{"compound": "Cr3Rh4Ge", "space_group": "I4/mmm", "method": "r²SCAN", "remark": "metallic, and in good metals electrons carry most of the heat", "K/G": 2.00, "longitudinal wave velocity [km s⁻¹]": 5.81, "transverse wave speed cT [km s⁻¹]": 3.19, "Debye velocity [km s⁻¹]": 3.55, "Debye temperature [K]": 443, "glass limit of κ_lat [W m-1 K-1]": 1.2}
{"compound": "Y₂MgNi₃Ge₄ (yttrium magnesium nickel germanide)", "space_group": "P4̄m2", "method": "r²SCAN", "Ge 4p orbital occupancy per atom": 3.2, "centre of gravity of the occupied Ge 4p states with respect to the Fermi energy [eV]": -3.29}